Computed values

1. wurtzite gallium nitride, As–Mn defect pair (As_N–Mn_Ga), charge 0, spin 2, about C3v symmetry, nucleus: Ga with 4 N at 1.92 to 1.96 Å, 3.26 Å from the atom with the most spin, mean of 6 alike: DD-PBE0 on HSE06 geometries ⁶⁹Ga quadrupolar coupling constant C_Q -8.48 MHz, Voronoi spin population of the atom 0.010 electrons